Simulation summary

* Sn2C3 (R-3m): LDA (remark: doubtful: it includes the strain energy of another functional's geometry) formation energy 1.2 eV per atom
* Sc2InGaO6 (R3): PBE (remark: doubtful: it includes the strain energy of another functional's geometry) formation energy -2.6 eV per atom
* Zr5AuSn3 (P6_3/mcm): SevenNet-l3i5 (machine-learned potential) formation energy -0.6 eV per atom
* W2O3Te3 (Cmm2): r2SCAN (remark: doubtful: it includes the strain energy of another functional's geometry) formation energy -0.9 eV per atom
* CdZnSeTe (I-4m2): SevenNet-0 (machine-learned potential) formation energy -0.6 eV per atom
* ScInYGaN4 (P2/m): PET-OMat-S (machine-learned potential) formation energy -0.8 eV per atom
* NiAgCu2 (P2/m): r2SCAN (remark: doubtful: it includes the strain energy of another functional's geometry) formation energy 0.2 eV per atom
* TiSnTe4 (P3m1): rVV10 formation energy -0.3 eV per atom
* YGa2AlN4 (Cm): PET-MAD-S 1.6 (machine-learned potential) formation energy -1.0 eV per atom
* VTaNbC3 (P-3m1), P-3m1 atomic arrangement with 0% mixed pairs: PBEsol formation energy -0.6 eV per atom
* Ga6AsSb5 (Cm): MACE-MPA-0 (machine-learned potential) formation energy -0.2 eV per atom
* SrAl2PbO6 (Imm2): r2SCAN (remark: doubtful: it includes the strain energy of another functional's geometry) formation energy -2.6 eV per atom